DFT results

According to BLYP, LiScPb2O6 in R3, rhombohedral (+1.6% [11-20] uniaxial strain) has an average ε∞ of 5.902 and a n_avg (long-wavelength limit, mean over directions) of 2.429.
According to LDA, BaPb2O3 in Immm, orthorhombic (remark: doubtful) has an average ε∞ of 8.892 and a n_avg (long-wavelength limit, mean over directions) of 2.982.
At the r2SCAN level, Y4N2Br5Cl in Cm, monoclinic shows an average ε∞ of 3.948 and a n_avg (long-wavelength limit, mean over directions) of 1.987.
According to r2SCAN, Zn2SnTe4 in I-4, tetragonal (remark: doubtful) has an average ε∞ of 9.609 and a n_avg (long-wavelength limit, mean over directions) of 3.100.
According to r2SCAN+D3(BJ), FrKBrCl in P2/m, monoclinic has an average ε∞ of 2.485 and a n_avg (long-wavelength limit, mean over directions) of 1.576.
According to PBEsol, Ca3PBrI2 in Pm (on the lattice of Cd3PBrI2) has an average ε∞ of 4.344 and a n_avg (long-wavelength limit, mean over directions) of 2.084.
At the PBEsol level, Si3P4 in P31c, trigonal (remark: doubtful) shows an average ε∞ of 15.12 and a n_avg (long-wavelength limit, mean over directions) of 3.888.
At the PBEsol level, Sc3InAlN5 in Imm2, orthorhombic (remark: doubtful) shows an average ε∞ of 8.967 and a n_avg (long-wavelength limit, mean over directions) of 2.994.
At the r2SCAN+D3(BJ) level, ZnAl2SnN4 in I-4, tetragonal shows an average ε∞ of 5.294, a n_avg (long-wavelength limit, mean over directions) of 2.301 and a birefringence (ne − no) of -0.016.
At the PBEsol level, ScYSe3 in P21/m (remark: doubtful) shows an average ε∞ of 8.611 and a n_avg (long-wavelength limit, mean over directions) of 2.934.
At the r2SCAN level, Ba2Sr4Se3Te3 in C2/m, monoclinic shows an average ε∞ of 5.080 and a n_avg (long-wavelength limit, mean over directions) of 2.254.
According to PBEsol, Ca3CdO4 in Cmmm, orthorhombic has an average ε∞ of 4.297 and a n_avg (long-wavelength limit, mean over directions) of 2.073.